Computed values

When W5Cu (Cmmm) is calculated with PET-OMat-S (machine-learned potential), the formation energy is 0.27 eV/atom.

When La2Tl2SSe3 (P3m1) is calculated with r²SCAN, the static dielectric constant is 21.4.

When Ag2HgGeTe4 (I-42m) is calculated with BEEF-vdW, the formation energy is -0.07 eV/atom.

We ran SOGGA on LiBa2RuO6 (Fm-3m) (remark: without LO-TO splitting) and found that its highest zone-center phonon frequency is 718 cm-1.

We ran PET-MAD-S 1.6 (machine-learned potential) on Ta3Sn2PbSe6 (P-62m) and found that its bulk modulus is 56 GPa.

When MgAu2Zn (P4/mmm) is calculated with WC (remark: doubtful), the mean Fermi velocity is 13.05 10⁵ m/s.

We ran r²SCAN on La2YCu3O6 (C2/m) and found that its density is 5.280 g/cm³, its mean distance to the nearest neighbour is 1.947 Å, its lattice constant a is 6.481 Å, its lattice constant b is 11.23 Å, its lattice constant c is 6.047 Å and its β of the conventional cell is 110.9 °.

As measured, MgSe (Fm-3m) has a formation enthalpy of -272 kJ/mol, or -1.41 eV/atom (NaCl type (B1), 298 K). When rock-salt MgSe (Fm-3m) is calculated with DFT-LDA, the formation energy is -1.34 eV/atom.

When InGaBP3 (P3m1) is calculated with MACE-MPA-0 (machine-learned potential) (remark: without LO-TO splitting), the highest zone-center phonon frequency is 593 cm-1.

We ran GGA-PBEsol on WMoRuPt (Pmmm) (on the lattice of NbMoRuPt) and found that its density of states within about 0.2 eV of the Fermi level is 0.575 states/eV per atom, its mean Fermi velocity is 5.697 10⁵ m/s, its Drude plasma energy (mean over directions) is 6.186 eV and its resistivity times mean free path, ρλ (mean over directions) is 8.458 10⁻¹⁶ Ω m².

When MgCN2 (R-3m) (+1% [0001] uniaxial strain, lateral dimensions fixed) is calculated with r²SCAN, the energy relative to the unstrained cell is 1.281 meV/atom and the uniaxial stress, positive in tension is 4.058 GPa.

When MgZnBe2Se4 (I-4) is calculated with GGA-PBEsol, the mean electronic relative permittivity is 6.109, the long-wavelength refractive index (mean over directions) is 2.471 and the birefringence (extraordinary less ordinary index) is -0.036.

When InAlB2N4 (Pmm2) is calculated with r²SCAN, the formation energy is -0.55 eV/atom.

We ran PET-OMat-S (machine-learned potential) on Hg5Zn2Se7 (I-4m2) and found that its elastic constant C44 is 25.09 GPa, its Poisson's ratio (Hill average) is 0.332, its longitudinal speed of sound in a polycrystal is 3.088 km/s, its transverse speed of sound in a polycrystal is 1.548 km/s and its elastic Debye temperature is 169.0 K.

When Ti2Ir2BiSb (P-4m2) is calculated with LDA (VWN) (remark: doubtful), the mean electron effective mass is 0.67 m_e.

We ran optB88-vdW on CoRh3As4 (Pm) and found that its volume is 15.8 Å³/atom.

When B5N2P2As (I-4m2) (-3% [001] uniaxial strain, lateral dimensions fixed) is calculated with r2SCAN50, the calculated smallest direct gap is 3.349 eV.

When Ag2HgSnS2Se2 (Fmm2) (under biaxial strain of +1.2% in the (001) plane) is calculated with GGA-PBEsol, the energy relative to the unstrained cell is 0.965 meV/atom and the mean in-plane stress, positive in tension is 0.501 GPa.

When Ca6SeTe2S3 (C2) is calculated with r2SCAN+D3(BJ)-ATM, the hole mass (harmonic mean over directions) is 0.428 m_e and the energy of mixing from Ca6SeTe5 and Ca6SeS5 in the C2/m structure is 48.83 meV/atom.

When Pd3Pt3Ag2 (P2/m) is calculated with LDA (VWN) (remark: doubtful: it includes the strain energy of another functional's geometry), the energy of mixing from Pt3Ag and Pd3Ag in the R-3m structure is -19.88 meV/atom.

When BaSrPdAg (Amm2) is calculated with r²SCAN, the lattice constant a is 4.787 Å, the lattice constant b is 4.420 Å, the lattice constant c is 11.83 Å, the density is 5.831 g/cm³ and the mean distance to the nearest neighbour is 3.086 Å.

When Pt4Ag (I4/m) is calculated with r²SCAN, the calculated band gap is 0.00 eV.

When Nb4Rh4Sn3Sb (P-43m) (under biaxial strain of -1% in the (111) plane) is calculated with HSE03, the calculated band gap is 0.00 eV.

We ran PET-OMAD-S+D3(BJ) (machine-learned potential) on LaY3Se8 (Cm) (remark: doubtful: the cell and its end members may not have kept one structure) and found that its energy of mixing from LaSe2 and YSe2 in the C2/m structure is 10.44 meV/atom.

We ran GGA-PBEsol on HfSnO4 (I-4m2) (under biaxial strain of -0.8% in the (110) plane) and found that its calculated smallest direct gap is 3.413 eV.

We ran r2SCAN+D3(BJ) on ZrSnS4 (P2/m) and found that its lattice constant a is 5.903 Å, its lattice constant b is 3.654 Å, its lattice constant c is 6.415 Å, its density is 4.061 g/cm³, its mean distance to the nearest neighbour is 2.554 Å and its mean distance from Zr to its 6 nearest neighbours is 2.577 Å.

When Y2Ir2Cu (Immm) (-1.5% uniaxial strain along [010]) is calculated with r2SCAN+SOC, the volume is 19.5 Å³/atom.

When Na3MnH6 (R-3) (-3.6% biaxial strain in the (11-20) plane, other dimensions held) is calculated with HSEsol, the net magnetic moment is 0.20 μB/atom.

When B2 MnPd is calculated with PBEsol+DMFT (remark: not the ground state), the largest lasting moment of a d shell in the paramagnet is 3.977 μB and the largest instantaneous moment of a d shell is 4.052 μB.

We ran SevenNet-0 (machine-learned potential) on LiPbBr3 (P21/m) and found that its volume is 36.2 Å³/atom.

We ran r²SCAN on cubic CsCdCl3 (Pm-3m) and found that its shear modulus (Hill average) is 17.39 GPa, its Young's modulus (Hill average) is 44.98 GPa, its elastic constant C11 is 64.95 GPa, its elastic constant C12 is 21.85 GPa and its elastic constant C44 is 15.06 GPa.

We ran GGA-PBEsol on SrPbHf2O6 (Imm2) and found that its lowest optical phonon at the zone centre (negative if imaginary) is 38.74 cm⁻¹, its mean electronic relative permittivity is 5.419 and its long-wavelength refractive index (mean over directions) is 2.328.